Computed values

- a-SiO2 with an OH site density of 4.1 sites/nm², tricarbonyl(2,3-dimethylbutadiene)ruthenium adsorbed on a full inhibitor layer of (dimethylamino)trimethylsilane (bound by SiMe3(NMe2) + H* → SiC3H9* + C2H7N; 2.8 per nm²), less one molecule per cell,, 1.45 nm² cell, gas at 10 Pa: transition-state theory on ωB97M-V//r2SCAN+rVV10 (remark: not checked against measurements; one patch of a glass that a learned potential made; the slab has a lower form; with estimated vibrations) common logarithm of the fraction of sites occupied by the intact molecule at equilibrium at 250 °C, disregarding reactions -8.4
- a-HfO2 with an OH site density of 6.7 sites/nm², (cyclopentadienyl)tris(dimethylamido)hafnium adsorbed on a full inhibitor layer of butylphosphonic acid (bound by BuPO3H2 + OH* → PC4H10O3* + H2O; 3.3 per nm²), less one molecule per cell,, 1.19 nm² cell, gas at 10 Pa: transition-state theory on HSE06-D3(BJ)//r2SCAN+rVV10 (remark: not checked against measurements; one patch of a glass that a learned potential made; with estimated vibrations) common logarithm of the fraction of sites occupied by the intact molecule at equilibrium at 250 °C, disregarding reactions -3.5
- clean Ru(0001), dicarbonyl(cyclopentadienyl)(ethyl)ruthenium adsorbed on a full inhibitor layer of butanethiol (bound by BuSH → C4H9S* + ½ H2; 5.7 per nm²), less one molecule per cell,, 1.57 nm² cell, gas at 10 Pa: transition-state theory on optB88-vdW//r2SCAN+rVV10 (remark: not checked against measurements; with estimated vibrations) common logarithm of the fraction of sites occupied by the intact molecule at equilibrium at 250 °C, disregarding reactions -7.1
- β-Si3N4(0001) with 6.0 OH and 6.0 NH per nm², carrying the product of Mo(CO)6 → Mo(CO)5* + CO, H2 adsorbed, 1.50 nm² cell, gas at 10 Pa: transition-state theory on rev-vdW-DF2//r2SCAN+rVV10 (remark: not checked against measurements; the slab has a lower form) common logarithm of the fraction of sites occupied by the intact molecule at equilibrium at 250 °C, disregarding reactions -8.0
- clean W(110), pentakis(dimethylamido)tantalum adsorbed on a full inhibitor layer of butanethiol (bound by BuSH → C4H9* + S* + ½ H2; 2.7 per nm²), 1.48 nm² cell, gas at 10 Pa: transition-state theory on r2SCAN+rVV10 (remark: not checked against measurements; with estimated vibrations) common logarithm of the fraction of sites occupied by the intact molecule at equilibrium at 250 °C, disregarding reactions -7.4
- clean Cu(111), HfCl4 adsorbed on a full inhibitor layer of 1,3-dimethylimidazol-2-ylidene (bound by IMe → C5H7N2* + ½ H2; 3.4 per nm²), less one molecule per cell,, 1.48 nm² cell, gas at 10 Pa: transition-state theory on r2SCAN+rVV10 (remark: not checked against measurements; with estimated vibrations) common logarithm of the fraction of sites occupied by the intact molecule at equilibrium at 250 °C, disregarding reactions -0.7
- bare TiN(100), tricarbonyl(2,3-dimethylbutadiene)ruthenium adsorbed on a full inhibitor layer of butanal (bound by butanal → C4H7O* + ½ H2; 5.6 per nm²), less one molecule per cell,, 1.78 nm² cell, gas at 10 Pa: transition-state theory on rev-vdW-DF2//r2SCAN+rVV10 (remark: not checked against measurements; its electronic state is in doubt; with estimated vibrations) common logarithm of the fraction of sites occupied by the intact molecule at equilibrium at 250 °C, disregarding reactions -11.0
- a-Al2O3 with an OH site density of 7.2 sites/nm², H2O adsorbed on a full inhibitor layer of ethanol (bound by EtOH + OH* → C2H5O* + H2O; 5.4 per nm²), 1.11 nm² cell, gas at 10 Pa: transition-state theory on HSE06-D3(BJ)//r2SCAN+rVV10 (remark: r2SCAN+rVV10 missed its lab check on layers' densities and losses; one patch of a glass that a learned potential made; the reference surface relaxed to a lower form; the slab has a lower form) common logarithm of the fraction of sites occupied by the intact molecule at equilibrium at 250 °C, disregarding reactions -5.3